First-principles data

| formula | symmetry | theory | E(VB) − E(VB−1) in the spin channel of the valence-band maximum [eV] |
|---|---|---|---|
| zinc iron aluminum oxide (Zn3Fe2Al4O12) | C2/m | r²SCAN+U | 0.01 |
| cesium gadolinium zinc oxide (CsGdZnO3) | Cmcm | r2SCAN | 0.00 |
| CsKFe4S6 | Amm2 | r2SCAN | 0.00 |
| PuLiClF4 | C2/m | r2SCAN | 0.00 |